Simulation summary

| compound | space group | method | 11 component of the elastic stiffness tensor in Voigt notation [GPa] | 12 component of the elastic stiffness tensor in Voigt notation [GPa] | 44 component of the elastic stiffness tensor in Voigt notation [GPa] |
|---|---|---|---|---|---|
| InPtTi$_6$ | Pm$\bar{3}$ | r2SCAN meta-GGA | 227 | 80.5 | 57.6 |